compound; system; method; result
post-reaction complex of the gas-phase protolysis SiH2I2 + CH3C(O)OH → SiH2IOC(CH3)(O) + HI; calculated as a singlet; ωB97X-D3(BJ); "Si-I distance (bond that the reaction breaks) 4.35 Å; Si-I Mayer bond order (bond that the reaction breaks) 0.00; H-O distance (bond that the reaction breaks) 2.48 Å; H-O Mayer bond order (bond that the reaction breaks) 0.00; Si-O distance (bond that the reaction forms) 1.68 Å; Si-O Mayer bond order (bond that the reaction forms) 1.09"
the gas-phase protolysis Si(OCH3)4 + HI → SiI(OCH3)3 + CH3OH; -; ωB97X-D3(BJ); "Si-I distance (new bond in the first product) 2.44 Å; Si-I Mayer bond order (new bond in the first product) 1.07; Hirshfeld charge on the Si in the first product 0.48 e; H-O distance (new bond in the second product) 0.96 Å; H-O Mayer bond order (new bond in the second product) 0.98"